1. Pt4VSSe9 (space group P3m1, #156), neutral Pt_Se (site 9 of 9), 45-atom supercell: r2SCAN+D3(BJ) density of states N(E) averaged over approximately EF ± 0.4 eV 0.237 states/eV per atom, spin polarization near EF 46.87 %, net spin magnetic moment per cell 3.928 μB, largest local spin magnetic moment μ_spin 1.564 μB
2. ScFe2SnO6 (space group R3), Bi substituting for Sn, 1 in 4: DFT (LDA) density of states N(E) averaged over approximately EF ± 0.4 eV 0.650 states/eV per atom, spin polarization near EF 1.87 %, net spin magnetic moment per cell 0.201 μB, largest local spin magnetic moment μ_spin 3.549 μB